First-principles data

According to LAK on r²SCAN geometries, an In atom (neighbours O at 2.04, 2.13, 2.16, 2.26, 2.33 and 2.37 Å; nearest metal Zn at 3.03 Å; 3.87 Å from the defect) at interstitial H (charge 0; as H on metal; nearest metals Zn at 1.7 Å, Zn at 1.8 Å, Zn at 3.0 Å, In at 3.6 Å and In at 3.7 Å) in a-In–Ga–Zn–O with cation ratio In:Ga:Zn = 3:1:2 (remark: a learned potential made the glass; the structure isn't a minimum in HSE06; the isotropic part lacks core polarization; this form is never the stable one in HSE06) has an isotropic ¹¹⁵In hyperfine coupling of -66.7 MHz, a principal ¹¹⁵In hyperfine value (smallest in size) of -65.8 MHz, a principal ¹¹⁵In hyperfine value (middle in size) of -66.3 MHz and a principal ¹¹⁵In hyperfine value (largest in size) of -68.0 MHz.
According to LAK on r²SCAN geometries, an In atom (neighbours O at 2.10, 2.11, 2.21, 2.23, 2.36 and 2.46 Å; nearest metal Ga at 3.15 Å; 4.54 Å from the defect) at an O vacancy (charge +1; the missing O was bonded to 1 In and 2 Ga; nearest metals Ga at 1.7 Å, In at 2.1 Å, Ga at 2.5 Å, In at 3.1 Å and Ga at 3.6 Å) in amorphous In-Ga oxide (In:Ga = 1:2) (remark: not checked against measurements; a learned potential made the glass; the isotropic part lacks core polarization; this form is never the stable one in HSE06) has an isotropic ¹¹⁵In hyperfine coupling of 25.3 MHz, a principal ¹¹⁵In hyperfine value (smallest in size) of 24.5 MHz, a principal ¹¹⁵In hyperfine value (middle in size) of 25.1 MHz and a principal ¹¹⁵In hyperfine value (largest in size) of 26.4 MHz.
At the LAK on r²SCAN geometries level, an In atom (neighbours O at 2.11, 2.17, 2.19, 2.19, 2.22 and 2.23 Å; nearest metal Ga at 3.02 Å; 3.42 Å from the defect) at interstitial H (charge 0; as H on metal; nearest metals Ga at 1.9 Å, Zn at 2.6 Å, Ga at 2.7 Å, Ga at 2.8 Å and In at 2.9 Å) in amorphous In-Ga-Zn oxide (In:Ga:Zn = 2:1:1) (remark: a learned potential made the glass; the isotropic part lacks core polarization; this form is never the stable one in HSE06) shows an isotropic ¹¹⁵In hyperfine coupling of -48.2 MHz, a principal ¹¹⁵In hyperfine value (smallest in size) of -46.7 MHz, a principal ¹¹⁵In hyperfine value (middle in size) of -47.6 MHz and a principal ¹¹⁵In hyperfine value (largest in size) of -50.1 MHz.
According to LAK on r²SCAN geometries, an In atom (neighbours O at 2.05, 2.07, 2.14, 2.15 and 2.40 Å; nearest metal In at 3.35 Å; 4.3 Å from the defect) at an O vacancy (charge +1; the missing O was bonded to 2 Ga and 1 Zn; nearest metals Ga at 1.7 Å, Ga at 1.8 Å, Zn at 2.0 Å, Ga at 2.7 Å and Zn at 3.4 Å) in a-In–Ga–Zn–O with cation ratio In:Ga:Zn = 1:3:2 (remark: not checked against measurements; a learned potential made the glass; the isotropic part lacks core polarization; this form is never the stable one in HSE06) has an isotropic ¹¹⁵In hyperfine coupling of 38.5 MHz, a principal ¹¹⁵In hyperfine value (smallest in size) of 37.2 MHz, a principal ¹¹⁵In hyperfine value (middle in size) of 37.5 MHz and a principal ¹¹⁵In hyperfine value (largest in size) of 40.8 MHz.
At the DFT (r2SCAN) level, an In atom (neighbours O at 2.08, 2.10, 2.16, 2.32 and 2.33 Å; nearest metal In at 3.21 Å; 2.06 Å from the defect) at an O vacancy (charge +1; the missing O was bonded to 3 In; nearest metals In at 1.9 Å, In at 2.1 Å, In at 2.3 Å, In at 3.4 Å and In at 3.4 Å) in amorphous In-Ga oxide (In:Ga = 2:1) (remark: not checked against measurements; a learned potential made the glass; this method's Ga and In couplings were 30 to 70% too small in two measured radicals; the isotropic part lacks core polarization; this form is never the stable one in HSE06) shows an isotropic ¹¹⁵In hyperfine coupling of 634 MHz, a principal ¹¹⁵In hyperfine value (smallest in size) of 603 MHz, a principal ¹¹⁵In hyperfine value (middle in size) of 608 MHz and a principal ¹¹⁵In hyperfine value (largest in size) of 692 MHz.
At the LAK on r²SCAN geometries level, an In atom (neighbours O at 2.13, 2.18, 2.18, 2.23, 2.25 and 2.31 Å; nearest metal Zn at 3.17 Å; 3.55 Å from the defect) at interstitial H (charge 0; as H on metal; nearest metals Zn at 1.8 Å, In at 2.4 Å, Zn at 2.6 Å, In at 2.7 Å and Zn at 2.8 Å) in low-density amorphous InGaZnO4 (5.24 g/cm³) (remark: a learned potential made the glass; the structure isn't a minimum in HSE06; the isotropic part lacks core polarization; this form is never the stable one in HSE06) shows an isotropic ¹¹⁵In hyperfine coupling of -42.1 MHz, a principal ¹¹⁵In hyperfine value (smallest in size) of -41.0 MHz, a principal ¹¹⁵In hyperfine value (middle in size) of -41.7 MHz and a principal ¹¹⁵In hyperfine value (largest in size) of -43.4 MHz.
At the LAK on r²SCAN geometries level, an In atom (neighbours O at 2.04, 2.13, 2.14 and 2.15 Å; nearest metal Ga at 2.90 Å; 1.95 Å from the defect) at an O vacancy (charge +1; the missing O was bonded to 1 In, 1 Ga and 1 Zn; nearest metals Ga at 1.7 Å, In at 2.0 Å, Zn at 2.3 Å, In at 3.2 Å and Zn at 3.4 Å) in a-In–Ga–Zn–O with cation ratio In:Ga:Zn = 4:2:3 (remark: not checked against measurements; a learned potential made the glass; the isotropic part lacks core polarization; this form is never the stable one in HSE06) shows an isotropic ¹¹⁵In hyperfine coupling of 656 MHz, a principal ¹¹⁵In hyperfine value (smallest in size) of 603 MHz, a principal ¹¹⁵In hyperfine value (middle in size) of 605 MHz and a principal ¹¹⁵In hyperfine value (largest in size) of 759 MHz.
At the DFT (r2SCAN) level, an In atom (neighbours O at 2.13, 2.22, 2.22 and 2.25 Å; H at 1.95 Å; nearest metal Zn at 3.15 Å; 1.95 Å from the defect) at an O vacancy holding one H (charge 0; as H on metal; the missing O was bonded to 2 In and 2 Zn; nearest metals In at 1.9 Å, In at 2.2 Å, Zn at 2.3 Å, Zn at 2.5 Å and In at 3.5 Å) in amorphous In-Ga-Zn oxide (In:Ga:Zn = 1:1:4) (remark: not checked against measurements; a learned potential made the glass; it may ionize in a larger cell; this method's Ga and In couplings were 30 to 70% too small in two measured radicals; the isotropic part lacks core polarization; this form is never the stable one in HSE06) shows an isotropic ¹¹⁵In hyperfine coupling of 982 MHz, a principal ¹¹⁵In hyperfine value (smallest in size) of 932 MHz, a principal ¹¹⁵In hyperfine value (middle in size) of 934 MHz and a principal ¹¹⁵In hyperfine value (largest in size) of 1082 MHz.